DFT results

With DFT (LDA), we obtain for In2S2Se3 (Cm) (remark: doubtful: it includes the strain energy of another functional's geometry) an energy of mixing from In2Se5 and In2S5 in the C2/m structure of 17.29 meV/atom.